Calculated properties

GaPt$_4$Sn (space group P4/mmm, #123) by r2SCAN -> unscreened plasma energy of free electrons 7.66 eV, least unscreened plasma energy over polarisations 7.56 eV, plasmonic quality −ε1/ε2 at 633 nm 0.46, sunlight absorbed by an opaque piece 31 %, daylight through a 10 nm film 30 %, width of hyperbolic range 0.00 eV
MnNdOP (space group P4/nmm, #129) by r2SCAN -> elastic constant (C11) 178 GPa, elastic constant (C12) 43.2 GPa, elastic constant (C13) 48.2 GPa, elastic constant (C33) 110 GPa, elastic constant (C44) 33.9 GPa, elastic constant (C66) 63.1 GPa